First-principles data

We ran LDA+U on a Cu substitutional on Zn in ZnMg$_3$O$_4$ (P$\bar{4}$3m, #215) (1 out of 4) and found that its net magnetic moment of the simulation cell (spin only) is 1 μ_B and its maximum site-projected spin moment is 0.546 μ_B.